First-principles data

When Pb substituting for Ag in Cs2AgBiCl6 double perovskite (Fm-3m) (1 in 4) is calculated with GGA-PBEsol (remark: doubtful), the total magnetic moment per cell is 0.248 μB and the largest atomic spin magnetic moment is 0.027 μB. We ran r2SCAN+rVV10 on a tantalum substitutional on molybdenum in MoK3O3F3 (R3) (dopant: Ta, 25%) and found that its total magnetic moment per cell is 1 μB and its largest atomic spin magnetic moment is 0.333 μB. When a cadmium substitutional on gallium in Ga3Sr3Si2SbO14 (P321) (dopant: Cd, 16.7%) is calculated with GGA-PBEsol, the total magnetic moment per cell is 1 μB and the largest atomic spin magnetic moment is 0.193 μB. We ran r²SCAN on a neutral nickel antisite on the bismuth site in BiNiGd (F-43m) (24-atom supercell) (remark: doubtful) and found that its total magnetic moment per cell is 57.22 μB and its largest atomic spin magnetic moment is 6.847 μB. We ran LDA on Zn substituting for Al (site 4 of 5) in GaAl5P5As (P3m1) (1 in 20) (remark: doubtful) and found that its total magnetic moment per cell is 0.333 μB and its largest atomic spin magnetic moment is 0.046 μB. When a bismuth substitutional on hafnium in Hf2PbSrO6 (Amm2) (1 in every 6 substituted) is calculated with r²SCAN, the total magnetic moment per cell is 1 μB and the largest atomic spin magnetic moment is 0.173 μB. We ran PBEsol+SOC on Co substituting for Ge in Cu2ZnGeTe4 (I-42m) (1 in 4) (remark: doubtful: the moment doesn't fit the electron count, so bands are partly filled on this k-mesh) and found that its total magnetic moment per cell is 2.111 μB, its largest atomic spin magnetic moment is 1.698 μB and its magnitude of the largest atomic orbital magnetic moment is 0.212 μB. We ran MGGAC on a cadmium substitutional on indium in Ga5InS6 (P3m1) (1 in every 4 substituted) and found that its total magnetic moment per cell is 1.047 μB and its largest atomic spin magnetic moment is 0.127 μB. When a neutral vacancy on the zirconium sublattice in ZrCuI6 (C2) (32-atom supercell) is calculated with B1WC, the total magnetic moment per cell is 2 μB and the largest atomic spin magnetic moment is 0.341 μB. We ran GGA-PBEsol on Pb substituting for Al (site 3 of 3) in Al4CO4 (Cmc21) (6.25% Pb) and found that its total magnetic moment per cell is 1 μB and its largest atomic spin magnetic moment is 0.290 μB. We ran GGA-PBEsol on a neutral vacancy on the mercury sublattice (site 3 of 3) in Zn5Hg3S8 (Pm) (32-atom supercell) (remark: doubtful) and found that its total magnetic moment per cell is 0.307 μB and its largest atomic spin magnetic moment is 0.053 μB. When a nickel substitutional on silicon in orthorhombic BeSiN2 (1 in every 8 substituted) is calculated with GGA-PBEsol (remark: doubtful: the cell isn't fully relaxed), the total magnetic moment per cell is 2 μB and the largest atomic spin magnetic moment is 1.016 μB.